Simulation summary

rhombohedral GaB3As4 (#160); MACE-MPA-0 (machine-learned potential); formation energy per atom 0.07 eV atom⁻¹
SnGe9 (Imm2), -0.8% uniaxial strain along [001]; DFT-PBEsol; longest Ge bond length in the first coordination shell 2.627 Å; average lateral strain 0.233 %
trigonal Hg3SSeTe (#156); SevenNet-0 (machine-learned potential); bulk modulus 39 GPa
trigonal HfSSe (#156), (0001) in-plane biaxial strain of -2.4%; optB88-vdW; mean atomic volume 23.0 Å^3/atom
rhombohedral AlIn4P5 (#160), under uniaxial strain of +1% in the [0001] direction; vdW-DF-cx; average electron effective mass 0.08 mₑ
GaAlPSb (P3m1), +1.12% shear strain between [1-100] and [0001]; MS2; strain-induced change in total energy 0.298 meV atom⁻¹; shear stress component 0.346 GPa
monoclinic TiO2 (#12), same cell size and shape as ZrO2; DFT-PBE (remark: doubtful: a control may not isolate what it is meant to, or may not be quite as described); orientationally averaged effective hole mass (harmonic average) 2.638 mₑ; vs experiment: unstrained TiO2 (anatase, I41/amd): hole mass = 0.8 m_e
orthorhombic Ni5BaAs3 (#63); DFT-PBE; unit-cell edge length a 3.806 Å; b-axis length 12.33 Å; unit-cell parameter c 12.08 Å
CdZnTe2 (R3m); MACE-MPA-0+D3(BJ) (machine-learned potential); mean atomic volume 31.8 Å^3/atom
monoclinic Al2GaN3 (#8), (010) in-plane biaxial strain of +1.5%; GLLB-SC; average electron effective mass 0.28 mₑ
tetragonal Th2N2Se (#139); DFT-PBEsol; wavenumber of the lowest-lying optical phonon at the Brillouin zone centre (negative if imaginary) 60.68 cm⁻¹; one-third of the trace of the high-frequency dielectric tensor 9.081; isotropically averaged refractive index n(λ → ∞) 3.013
GeSi3 (P3m1), on the lattice of SnSi3; DFT-PBE; wavenumber of the lowest-lying optical phonon at the Brillouin zone centre (negative if imaginary) 99.89 cm⁻¹